Calculated properties

Task: estimate the HSE06 result for Na₃Rh₂NpS₆ (sodium rhodium neptunium sulfide) (C2/m, No. 12).
Answer: calculated bandgap energy 1.17 eV

Q: What does r2SCAN give for intermetallic TiTaMoGa (P4mm, No. 99)?
A: The real part of the dielectric constant at a wavelength of 633 nm is 11 and the ε2 at 633 nm is 30.